| Crystal | Symmetry | Case | Theory | Remark | Result | measured |
|---|---|---|---|---|---|---|
| Ga3InPAs3 on +0%-strained GaAs (cation first) | - | - | HSE06 with PBE spin-orbit shift and PBE potential alignment | positive if it keeps its carrier in the second material | CBO -0.111 eV | - |
| Zn2SbI | I-42d | - | r2SCAN+D4 | - | volume 31 Å3/atom | - |
| ZrTi2Ga | Cmcm | compare: mixture | RPBE | - | RPBE equilibrium volume 19.00 Å3/atom; E_form (GGA-RPBE) -0.315 eV atom⁻¹; maximum local magnetic moment (RPBE) 0.00 Bohr magnetons | - |
| 10-µm-thick 3C-SiC drift layer with a doping concentration of 1 × 10¹⁶ cm⁻³ | - | - | PBEsol | - | energy of formation from the binary constituents 0.0 meV/atom | - |
| Nd2O2CN2 | P-3m1 | - | r²SCAN | - | ΔH_f -2.3 eV atom⁻¹ | - |
| Hf2RePd | Fm-3m | (211) surface | r2SCAN+rVV10 | - | work function 3.9 eV | - |
| SnTi2 (11-20) surface | P63/mmc | - | RPBE | - | DFT (RPBE) adsorption energy for Cl* -2.32 eV; RPBE-calculated adsorption energy E_ads for OH -2.00 eV; Cl adsorption energy minus OH adsorption energy (RPBE) -0.32 eV | - |
| vacancy-ordered double perovskite Cs2SnBr6 | Fm-3m | - | rev-vdW-DF2 | - | ΔH_f -1.3 eV atom⁻¹ | - |
| Be3Ba2O5 | P321 | - | r2SCAN+rVV10 | - | ΔH_f -3.0 eV atom⁻¹ | - |
| rhombohedral perovskite CsGeCl3 | - | - | r2SCAN+rVV10 | - | D_calc 3.37 g/cm3; decomposition energy (negative if stable) -16 meV/atom; atomisation energy per atom 3.35 eV atom⁻¹ | CsGeCl3 (hexagonal): density 3.15 g/cm³ (298 K) |
| LuSbO4 | P2/c | - | r²SCAN | - | ΔH_f -2.6 eV atom⁻¹ | - |
| SnS grown in a hydrogen ambient (10^0 bar, 300 °C, anion share 1) with Na at a doping level of 10^15.6 cm⁻³ and given a post-growth anneal at 250 °C | - | - | VASP (PBEsol with hybrid band edges) | hydrogen from H2 or its compound with the anion, whichever gives it the lower chemical potential; an upper limit | log10 of the compensating charge density in e/cm³ 12 | - |
| ZrLi2Te3 | C2/m | - | BEEF-vdW | - | D_calc 5.10 g/cm3 | - |
| TlLi4SbO6 | C2/m | - | r2SCAN+rVV10 | - | ΔH_f -1.8 eV atom⁻¹ | - |
| ArHgAs4O6 | P6/mmm | - | vdW-DF3-opt2 | - | D_calc 3.74 g/cm3; decomposition energy (negative if stable) 158 meV/atom | - |
| VTaO5 | Pnma | - | HSE06 | - | theoretical band gap E_g 3.6 eV | - |